First-principles data

We ran PBE0@PBE on a (001) film of SnO2 (about 8 Å thick, with Hf for the outermost Sn) and found that its VBM depth below vacuum is 6.79 eV. Measurements on SiO2 (amorphous) find an ionisation energy of 9.4 eV. We ran PBE on the (0001) surface of low quartz (SiO2) (5.5 Å film) and found that its VBM depth below vacuum is 8.23 eV.